First-principles data

According to rev-vdW-DF2, Ni(CH2CHCH2)Cp adsorbed on Ni/Si-terminated NiSi(111) precovered with 5.2 Cl per nm² (surface cell area 1.16 nm²) (remark: the search may have missed a lower arrangement of the layer) has a d_max(Ni-C) within the adsorbate of 2.14 angstrom and a d_max(C-C) within the adsorbate of 1.44 angstrom.